Computed values

* Sr3InO (C2/m): r2SCAN+rVV10 net magnetic moment 0.10 μB per atom
* NaYNiH6 (F-43m, no. 216): r2SCAN meta-GGA net magnetic moment 0.00 μB per atom
* Y5In (Cmmm, no. 65): r2SCAN meta-GGA net magnetic moment 0.00 μB per atom
* Fe5IrPt4 (Pmmm, no. 47): r2SCAN meta-GGA net magnetic moment 0.00 μB per atom
* K2HgAcF8 (P-1, no. 2): r2SCAN meta-GGA net magnetic moment 0.08 μB per atom
* Ce2SnS5 (Pbam, no. 55): r2SCAN meta-GGA net magnetic moment 0.24 μB per atom
* BiMn(AsO4)2 (I-4m2, no. 119): r2SCAN+U net magnetic moment 0.39 μB per atom
* BaAg2NiF6 (P21/c, no. 14): r2SCAN+U net magnetic moment 0.20 μB per atom